{"formula": "amorphous form of InGaZnO4", "case": "O atom (bonded to 1 In and 2 Ga; 2.40 Å from the defect) at interstitial H (charge -1; as a hydroxyl; nearest metals Ga at 2.5 Å, Ga at 2.5 Å, Ga at 2.8 Å, Ga at 2.9 Å and In at 3.0 Å)", "xc": "HSE06 on r2SCAN geometries", "remark": "such values missed their lab check; a learned potential made the glass; metals trap two of the electrons, and in HSE06 such forms are almost never as stable as charge +1; includes a lasting rearrangement of the glass", "¹⁷O quadrupole coupling C_Q (eQV_zz/h) [MHz]": 6.22}